Simulation summary

- strontium calcium aluminum oxide (SrCaAl4O8) (Imm2): DFT-HSE06 calculated least direct gap 6.33 eV, calculated band gap with spin-orbit coupling 6.04 eV
- iron rhodium fluoride (FeRhF6) (P-31c): DFT-HSE06 calculated least direct gap 3.25 eV
- C9H11CuNO3 (P-1): DFT-HSE06 calculated least direct gap 4.16 eV
- Na2S2O6·2H2O (Pnma): DFT-HSE06 calculated least direct gap 7.34 eV, calculated band gap with spin-orbit coupling 7.34 eV
- strontium calcium lead sulfide (Sr2CaPbS4) (P2/m): r²SCAN+rVV10 calculated least direct gap 2.88 eV, calculated band gap with spin-orbit coupling 2.43 eV
- ordered Na0.5Li0.5O (P6_3/mmc): DFT-HSE06 calculated least direct gap 3.71 eV, calculated band gap with spin-orbit coupling 3.70 eV
- barium calcium tungsten fluoride (BaCaWF7) (P2_1/c): DFT-HSE06 calculated least direct gap 3.81 eV
- CrCu2Mn3O24P6 (P1): DFT-HSE06 calculated least direct gap 2.17 eV